Simulation summary

Within ωB97M-V/C-PCM//B3LYP-D4, the aqueous-phase hydrolysis of the Sn-O linkage by water in the Sn(OH)F2-OSn(OH)3 cluster representing SnO2 (microsolvated by 3 additional waters, hydrolysis in pure water) (remark: this method missed its lab check; the metal has fewer neighbors than in many solids, so may react far more easily than its film; the metal may hold too few waters; ωB97M-V's barriers on metals are below measured ones; forms with a further bridge, which can be much lower, were left out) is found to have a ΔG‡ at 25 °C (maximum rise in G from the reactants or any prior minimum) of 53.7 kJ mol⁻¹ and a common logarithm of the transition-state theory (TST) rate per bond per second in pure water at 25 °C of 3.4.